1. Rb3SrCu2Cl9 (P-3m1): r²SCAN+rVV10 shortest Cu–Cl bond length 2.39 Å, shortest Sr–Cl bond length 2.78 Å, shortest Rb–Cl bond length 3.47 Å
2. SrAu2Ga (R-3m, rhombohedral): r2SCAN meta-GGA density of states at the Fermi energy including spin-orbit interaction 0.38 per eV per atom
3. ZnIn2Cl2F2 (C2/m, monoclinic): r²SCAN+SOC r²SCAN bandgap including SOC 1.74 eV
4. Sc2AuZn (P4/mmm): r2SCAN meta-GGA free-carrier plasma energy without interband screening 4.17 eV, lowest of the three principal unscreened plasma energies 3.06 eV, lowest volume plasmon energy E_p 12.57 eV, −ε′/ε″ (633 nm) 0.18, solar-weighted absorptance of an optically thick sample 45 %, visible light transmission (VLT) through a 10 nm film 40 %